At the r2SCAN level, the (010) surface of BaGa2O3S (space group Imm2) (ending in Ba2S2 over 2 O and, on the other side, ending in 2 O over 2 Ga) shows a mean surface energy of 0.72 J/m², a filled surface states above valence top of 0.70 eV and a mean tensile surface stress averaged over directions of 0.2 N/m.
According to HSE06, a pair made of a missing O atom and substitutional La on the Al site (v_O–La_Al) in corundum (Al2O3) (remark: a lower state of La_Al–v_O(+3) may be missing) has a transition level above valence band (+3/+2) of 0.20 eV and a transition level below conduction band (+3/+2) of 7.90 eV.